Crystal & Symmetry & Case & Theory & Remark & Defect formation energy [eV] \\
\hline
FeCo$_{2}$Ni & P3m1, #156 & neutral Co-site vacancy (VCo) (next to 9 Co and 3 Fe), vs. pure elements, 36 atoms/cell & PBEsol & - & 2.11 \\
Pb$_{2}$SnTiO$_{6}$ & P4mm, #99 & neutral antisite Sn on the Ti sublattice (SnTi), vs. pure elements, 40 atoms/cell & PBEsol & - & 4.87 \\
ordered Hf$_{0.25}$Zr$_{0.75}$O$_{2}$ & P$\bar{4}$2m, #111 & neutral Cu interstitial (Cu$_{\mathrm{i}}$), vs. pure elements, 24 atoms/cell & LDA & doubtful: it includes the strain energy of another functional's geometry & 5.11 \\
3R-GaSe & - & neutral Ga-site vacancy (VGa) (site 1 of 2), 28-atom supercell, Ga-rich conditions & MACE-MPA-0+D3(BJ) (machine-learned potential) & - & 2.32 \\
HfPtSi & Pnma & neutral Pt-on-Si antisite, 24-atom cell, from the pure elements & PW91 & doubtful: it includes the strain energy of another functional's geometry & 1.34 \\
GeSi$_{2}$N$_{4}$ & P2$_{1}$/m, #11 & neutral Si-site vacancy (VSi) (site 1 of 2), vs. pure elements, 28 atoms/cell & AM05 & doubtful: it includes the strain energy of another functional's geometry & 11.66 \\
NiCuAl$_{2}$ & P4/mmm, #123 & neutral antisite Cu on the Ni sublattice (CuNi), vs. pure elements, 32 atoms/cell & MACE-MPA-0 (machine-learned potential) & - & 1.01 \\
2H-WS$_{2}$ & - & neutral Cu interstitial (Cu$_{\mathrm{i}}$), 24-atom supercell, W-rich conditions & MACE-MPA-0 (machine-learned potential) & doubtful: it includes the strain energy of another functional's geometry & 0.92 \\
Au2Ag & Immm & neutral Ag interstitial, 27-atom cell, Ag-rich & PBEsol & doubtful & 5.51 \\
SiO2 & P1 & neutral O vacancy (site 4 of 8), 24-atom cell, O-rich & LDA & doubtful: it includes the strain energy of another functional's geometry & 6.06 \\
Al3PAs2 & Imm2 & neutral P vacancy, 30-atom cell, from the pure elements & PBE & - & 4.27 \\
ordered AgBiSe$_{1.75}$S$_{0.25}$ & R3m, #160 & neutral Ag self-interstitial (Ag$_{\mathrm{i}}$), vs. pure elements, 32 atoms/cell & PBEsol+D3 & doubtful: it includes the strain energy of another functional's geometry & 1.23 \\
ordered Ba$_{0.5}$Sr$_{0.5}$TiO$_{3}$ & Cm, #8 & neutral O-site vacancy (VO) (site 3 of 4), vs. pure elements, 30 atoms/cell & LDA & - & 5.60 \\
ScBAs$_{2}$ & Cm, #8 & neutral O interstitial (O$_{\mathrm{i}}$), vs. pure elements, 36 atoms/cell & r2SCAN & doubtful: it includes the strain energy of another functional's geometry & -2.87 \\
ordered W$_{0.5}$Mo$_{0.5}$GeSi & C2/m, #12 & neutral antisite W on the Mo sublattice (WMo), vs. pure elements, 36 atoms/cell & PET-OMat-S (machine-learned potential) & - & 0.51 \\
MgZn$_{2}$O$_{3}$ & P3m1, #156 & neutral O-site vacancy (VO) (site 6 of 6), vs. pure elements, 36 atoms/cell & PBE+D3(BJ) & doubtful: it includes the strain energy of another functional's geometry & 3.64 \\
Ti$_{4}$C$_{3}$N & R$\bar{3}$m, #166 & neutral antisite C on the N sublattice (CN), vs. pure elements, 32 atoms/cell & PBEsol & - & 2.01 \\
IrCoCuAl$_{3}$ & P4mm, #99 & neutral Cu-site vacancy (VCu), vs. pure elements, 24 atoms/cell & LDA & doubtful: it includes the strain energy of another functional's geometry & 0.72 \\
Ag2In3 & P-3m1 & neutral In vacancy (11-fold site), 30-atom cell, In-rich & PBEsol & doubtful & 0.55 \\
ZnSiN$_{2}$ & P3m1, #156 & neutral Zn-site vacancy (VZn), vs. pure elements, 36 atoms/cell & PET-OMat-S+D3(BJ) (machine-learned potential) & - & 3.55 \\
Pb$_{6}$S$_{5}$Se & P2/m, #10 & neutral antisite Se on the S sublattice (SeS) (site 3 of 3), vs. pure elements, 24 atoms/cell & PET-OMAD-S (machine-learned potential) & - & 0.05 \\
Ta$_{2}$NbCN$_{2}$ & P1, #1 & neutral Ta-site vacancy (VTa) (3-fold site), vs. pure elements, 36 atoms/cell & PBEsol & doubtful: it includes the strain energy of another functional's geometry & 5.68 \\
MgZn$_{2}$S$_{2}$Se & P3m1, #156 & neutral Mg self-interstitial (Mg$_{\mathrm{i}}$), biaxial ε$_{∥}$ = +1.5%, (0001) plane in the ordered lattice's basis, cell size 24 atoms, μ$_{i}$ at pure-element values & PBEsol & doubtful: it includes the strain energy of another functional's geometry & 1.14 \\
MoSSe & P-6m2 & neutral Mo-on-S antisite, 24-atom cell, from the pure elements & rev-vdW-DF2 & - & 5.25 \\